Calculated properties

Compound & Symmetry & Method & Remark & Formation energy [eV/atom] \\
\hline
TiSiC2 & R3m & LDA & doubtful: it includes the strain energy of another functional's geometry & -0.07 \\
Al2Cu4Ru & I4mm, No. 107 & BEEF-vdW & - & 0.08 \\
Rb2KHg3Bi2 & R-3m & MACE-MPA-0 (machine-learned potential) & - & -0.16 \\
Li6LuSe8 & Fm-3m, No. 225 & r²SCAN & - & -0.71 \\
MnHf2 & I4/mmm, No. 139 & rMS-RPBEl & - & -0.07 \\
Ni2PtRu3 & P3m1, No. 156 & SevenNet-l3i5 (machine-learned potential) & - & 0.07 \\
AsSb & P63/mmc & vdW-DF3-opt1 & doubtful: it includes the strain energy of another functional's geometry & 0.14 \\
Hf6PtSn & P3 & GGA-PBEsol & - & -0.45 \\
AuTiF6 & Fm-3m, No. 225 & GGA-PBEsol & - & -2.29 \\
Hg4CdS5 & I-4, No. 82 & PET-OMAD-S (machine-learned potential) & - & -0.28 \\
Ta5V2 & R-3m & PET-OMat-S (machine-learned potential) & - & 0.04 \\
Ga2CuNiZn4 & P4/mmm, No. 123 & LDA & doubtful: it includes the strain energy of another functional's geometry & -0.02 \\
Na2SiMoN4 & I-4, No. 82 & LDA & doubtful: it includes the strain energy of another functional's geometry & -0.89 \\
Co3HoB2 & P6/mmm, No. 191 & r²SCAN & - & -0.39 \\
Cs5KSb2 & P-6m2 & r²SCAN & - & -0.53 \\
ScCsS2 & P63/mmc, No. 194 & GGA-PBEsol & - & -1.78 \\
Ir2W & C2/m, No. 12 & HSE & - & -0.27 \\
Ga2Hf3 & P4/mbm, No. 127 & vdW-DF3-opt2 & doubtful: it includes the strain energy of another functional's geometry & -0.46 \\
SnTa2S4Se2 & P3m1, No. 156 & vdW-DF3-opt2 & - & -0.75 \\
Mo3Se2Te4 & P3m1, No. 156 & rev-vdW-DF2 & - & -0.36 \\
Mg5Hg3S7Se & P3m1, No. 156 & BEEF-vdW & doubtful: it includes the strain energy of another functional's geometry & -0.93 \\
Hg2PbZn3S6 & P1, No. 1 & GGA-PBEsol & - & -0.50 \\
Ga2Ir2Mg & P4/mbm, No. 127 & SCAN & doubtful: it includes the strain energy of another functional's geometry & -0.53 \\
GaCu3S6 & Cmmm, No. 65 & LDA & doubtful: it includes the strain energy of another functional's geometry & -0.17 \\
GaFeMn6O2 & Fm-3m, No. 225 & HSE & doubtful: it includes the strain energy of another functional's geometry & -0.22 \\
La3Ga4Sn2 & C2/m & GGA-PBEsol & - & -0.74 \\
cadmium tellurate (CdTeO4) & Pmn21, No. 31 & GGA-PBEsol & doubtful & -0.92 \\
Be2Hg2MgSe5 & I-4m2, No. 119 & revTPSS & doubtful: it includes the strain energy of another functional's geometry & -0.58 \\
WFeSr2Se6 & Fm-3m, No. 225 & LDA & doubtful: it includes the strain energy of another functional's geometry & -0.68 \\
RuSnSr2O6 & C2/m, No. 12 & r²SCAN & - & -2.25 \\
L12 Pd3V & - & rSCAN & doubtful: it includes the strain energy of another functional's geometry & -0.26 \\
HgZn3Pb2Te6 & C2/m, No. 12 & vdW-DF-cx & doubtful: it includes the strain energy of another functional's geometry & -0.21 \\